First-principles data

bare monoclinic HfO2(001), C atom (in C3H9Si; bonded to 3 H and Si; C-Si 1.88 Å) of reacted SiHMe3 (split into C3H9Si (on Hf and O) and H (on Hf)), coverage 0.95 per nm² by r2SCAN ΔSCF on r2SCAN+rVV10 geometries (remark: its lab check passed, but had no case like this; the surface is metastable, as it has a lower form; other products may be lower) → C 1s binding energy (referenced to the vacuum level of the adsorbate-free surface, calibrated to one measured line) 289.94 eV